Computed values

Calculations on a (11-20)-oriented InKS₂ surface (R-3m) (d_slab = 7.8 Å) with HSE06@PBE yield an electron affinity of 2.53 eV. With DFT-PBE, we obtain for a (110)-oriented chalcopyrite InCuTe₂ surface (d_slab = 6.7 Å) an electron affinity of 4.30 eV. Calculations on a two-dimensional (2D) nanosheet of ordered In₀.₂₅Ga₀.₇₅Se₀.₅S₀.₅ (Pm) (2-layer stack) with PBE+D3(BJ) yield an electron affinity of 4.12 eV. When ZnTe (F-43m) is measured, the electron affinity is 3.5 eV (approximate value). Calculations on a (11-20)-oriented wurtzite ZnTe surface (P6₃mc) (d_slab = 4.3 Å) with DFT-PBEsol yield an electron affinity of 2.87 eV. With DFT-PBEsol, we obtain for a (11-20)-oriented ordered K₀.₅Na₀.₅F surface (R-3m) (d_slab = 3.5 Å) an electron affinity of 1.06 eV. With vdW-DF-cx, we obtain for a (11-20)-oriented ordered AlP₀.₂₅As₀.₅Sb₀.₂₅ surface (P3m1) (d_slab = 8.2 Å) an electron affinity of 3.69 eV. With HSE06@PBE, we obtain for a (11-20)-oriented ordered Hg₀.₅Mg₀.₅Te surface (R3m) (d_slab = 4.6 Å) an electron affinity of 3.26 eV. Calculations on a (11-20)-oriented In₄CdAs₄S surface (R3m) (d_slab = 4.3 Å) with DFT-HSE06 yield an electron affinity of 3.43 eV. Calculations on a (11-20)-oriented ordered MgTe₀.₂₅Se₀.₇₅ surface (R3m) (d_slab = 10.8 Å) with DFT-HSE06 yield an electron affinity of 3.25 eV. Calculations on a (11-20)-oriented Bi₂AuAgSr₂ surface (P-6m2) (d_slab = 4.9 Å) with PBE+D4 yield an electron affinity of 3.24 eV. With DFT-PBEsol, we obtain for a (11-20)-oriented In₃P₂As surface (P3m1) (d_slab = 6.3 Å) an electron affinity of 4.63 eV. In the lab, InN (P63mc) shows an electron affinity of 5.8 eV (approximate value). Calculations on the (10-10) surface of wurtzite InN (P63mc) (12.4 Å film) with DFT-HSE06 yield an electron affinity of 4.79 eV. With PBE+D3(BJ), we obtain for a neutral Te antisite on the Se site in a sheet of ordered AlTe₀.₅Se₀.₅ (36-atom supercell) (remark: doubtful) an electron affinity of 3.62 eV. Calculations on a (010)-oriented BiAgS surface (Pnma) (d_slab = 4.4 Å) with DFT-HSE06 yield an electron affinity of 4.56 eV. With PBE+D3(BJ), we obtain for a two-dimensional (2D) nanosheet of ordered W₀.₅Mo₀.₅S₂ (Pm) (1-layer) an electron affinity of 4.02 eV. With DFT-PBEsol, we obtain for a two-dimensional (2D) nanosheet of BiSbSTe₂ an electron affinity of 4.41 eV. Calculations on a sheet of Si3H with DFT-PBE yield an electron affinity of 3.69 eV. With DFT-PBE, we obtain for a two-dimensional (2D) nanosheet of CrSiTe₃ (R-3) (2-layer stack) an electron affinity of 4.49 eV. Calculations on a (110)-oriented ordered HgS₀.₅Se₀.₅ surface (Pmc2₁) (d_slab = 7.4 Å) with DFT (LDA) yield an electron affinity of 5.03 eV. Calculations on a (11-20)-oriented ordered In₀.₅Al₀.₅P₀.₅Sb₀.₅ surface (R3m) (d_slab = 4.2 Å) with DFT-PBEsol yield an electron affinity of 3.73 eV. Calculations on the (100) surface of K2HgO2 (I4/mmm) (7.8 Å film) with HSE06@PBE yield an electron affinity of 1.35 eV. Calculations on a (11-20)-oriented film of SrRbCO₃F (thickness of about 8 Å, with substitution of the outermost O by Se) with DFT (LDA) yield an electron affinity of 2.66 eV. Experiment gives MgO (Fm-3m) an electron affinity of 0.85 eV. With DFT-PBE, we obtain for a (110)-oriented B3 MgO surface (d_slab = 11.2 Å) an electron affinity of 2.46 eV. Calculations on the (100) surface of Si3C2Ge (C2) (15.2 Å film) with DFT (LDA) yield an electron affinity of 4.94 eV. With DFT-r2SCAN, we obtain for a two-dimensional (2D) nanosheet of BiSbSeTe₂ (P2/m) (1-layer) an electron affinity of 4.35 eV. In experiments on SiO2 (amorphous), the electron affinity is 0.9 eV (298 K). With DFT-r2SCAN, we obtain for a (10-10)-oriented surface of quartz (SiO₂) (P3₂21) (d_slab = 11.4 Å) an electron affinity of 4.52 eV. Calculations on a (100)-oriented Cs₂S₃ surface (Cmc2₁) (d_slab = 7.6 Å) with DFT-PBE yield an electron affinity of 2.03 eV. With HSE06@PBE, we obtain for a (111)-oriented Si surface (hydrogen-terminated film, 9.4 Å thick) an electron affinity of 3.41 eV. In experiments on InAs (zincblende, F-43m), the electron affinity is 4.9 eV (298 K). With DFT-HSE06, we obtain for the (10-10) surface of wurtzite InAs (P63mc) (15.1 Å film) an electron affinity of 4.30 eV. Calculations on a sheet of Ga2TeSe (R3m) (3 layers) with HSE06@PBE (remark: doubtful) yield an electron affinity of 3.56 eV. With HSE06@PBE, we obtain for a (100)-oriented Si₂CN₄ surface (Aea2) (d_slab = 13.8 Å) an electron affinity of 2.33 eV. Calculations on a (110)-oriented NaKSe surface (F-43m) (d_slab = 12.9 Å) with HSE06@PBE yield an electron affinity of 1.96 eV.